DFT results

HSE gives interstitial C in beta-Si3N4 in P63/m (charge +1, spin 1/2, about C1 symmetry, nucleus: N with 3 Si at 1.71 to 1.73 Å, 2.77 Å from the atom with the most spin) an isotropic ¹⁴N hyperfine coupling a of 6.15 MHz, an axial ¹⁴N hyperfine coupling b (A∥ = a + 2b) of 1.24 MHz, a quadrupole coupling eQVzz/h of ¹⁴N of -2.10 MHz, a field-gradient asymmetry η of 0.18, a net spin on the atom (in its Voronoi cell) of 0.022 electrons and a net s spin on the atom (in its PAW sphere) of 0.002 electrons.